DFT results

Compound & Space group & Theory & Inverse screening length μ [Å⁻¹] \\
\hline
La2MgO2Se2 & Ibam & a fit to the RPA's screening (on r²SCAN's bands) & 1.26 \\
PbBi4S7 & Cm & a fit to the RPA's screening (on r²SCAN's bands) & 1.21 \\
chalcopyrite ZnSnP2 & I-42d & a fit to the RPA's screening (on r²SCAN's bands) & 1.22 \\
Cd2Si(P2O7)2 & C2/c & a fit to the RPA's screening (on r²SCAN's bands) & 1.38 \\
Cs3TaO4 & Pnma & a fit to the RPA's screening (on r²SCAN's bands) & 1.27 \\